| Compound | Symmetry | Case | Functional | Result |
|---|---|---|---|---|
| AgCuAl2 | R3m | (11-20) surface, 4.3 Å film | GGA-PBE | DOS within ~0.2 eV of EF 0.402 states/eV per atom |
| Pd2InAs | Pmn21 | - | GGA-PBEsol | DOS within ~0.2 eV of EF 0.276 states/eV per atom |
| D022 VAl3 | I4/mmm | (100) surface, 3.7 Å film | GGA-PBEsol | DOS within ~0.2 eV of EF 0.793 states/eV per atom; near-EF spin polarization -8.34 %; largest atomic spin magnetic moment 1.240 Bohr magnetons |
| tellurium (Te) | - | slab model of the (0001) surface, about 8 Å thick, with Se for the outermost Te | r2SCAN+D3(BJ) | DOS within ~0.2 eV of EF 0.421 states/eV per atom |